First-principles data

| compound | space group | theory | ΔH$_{f}$ [eV per atom] |
|---|---|---|---|
| tetragonal Co$_{5}$Hf$_{4}$Mg | P4/mmm, tetragonal | MACE-MPA-0 (machine-learned potential) | -0.34 |
| rhombohedral ordered Hg$_{0.6}$Cd$_{0.4}$Te | R-3m, rhombohedral | PET-OMat-S (machine-learned potential) | -0.11 |